When CsCl-type MnRh is calculated with DFT (LDA), the spin polarization near E_F is 80.50 % and the maximum local spin moment is 3.572 μB. In the lab, MnRh (tetragonal CuAu (L1_0) type, P4/mmm) shows an ordered moment of 2.3 μB (for Mn, 77 K, neutron diffraction).
When CeC3O6H3 (space group R3m, rhombohedral) (+2% biaxial strain in the (0001) plane, other dimensions held) is calculated with DFT-PBEsol, the spin polarization near E_F is 93.59 %, the maximum local spin moment is 0.966 μB, the strain energy is 3.712 meV/atom and the mean in-plane stress (negative in compression) is 3.386 GPa.
When CaCu5-type lanthanum pentanickel is calculated with WC (remark: doubtful: the smearing may have much effect on the result), the spin polarization near E_F is -7.67 % and the maximum local spin moment is 0.176 μB.
We ran DFT-PBEsol on NiAg (space group R-3m) (remark: doubtful) and found that its spin polarization near E_F is -48.45 %.